The reaction Hf(OiPr)4 → Hf(OiPr)3* + OiPr* (Hf(OiPr)4 = tetraisopropoxohafnium) on pristine Cu(111) (slab cell with a surface area of 1.48 nm²) was studied in rev-vdW-DF2//r2SCAN+rVV10 (remark: r2SCAN+rVV10 missed its lab check on barriers), where its reaction barrier from the adsorbed state equals 0.60 eV and its ETS relative to the separated reactants equals -0.79 eV.